Sn3CuAu2(10-10) in P-3m1, 3.7 Å film; DFT-PBEsol; WF 4.44 eV
Fe2CoAl in P4/mmm, neutral Fe vacancy, 32-atom cell; DFT-PBE; average outward displacement of the defect's nearest neighbors -0.030 angstrom; maximum host-atom displacement 0.079 angstrom
orthorhombic copper diselenide(100), 9.9 Å film; DFT-PBEsol; mean nearest-neighbour distance 2.382 angstrom; separation of the film's two opposite outermost atomic planes 9.305 angstrom; shortest interatomic distance d_min 2.353 angstrom
AgKBr2 in P-3m1; SevenNet-l3i5 (machine-learned potential) (remark: without LO-TO splitting); highest-frequency Γ mode without LO–TO splitting 131 cm⁻¹